DFT results

| Compound | Symmetry | Method | Result |
|---|---|---|---|
| Ga6IrTeSe | No. 190 | r²SCAN | unit-cell parameter a 6.991 Å; c lattice constant 8.560 Å; density 7.490 g/cm³; mean nearest-neighbour distance 2.640 Å |
| Hf8Co3Cu | C222 | GGA-PBEsol | theoretical energy band gap 0.0 eV |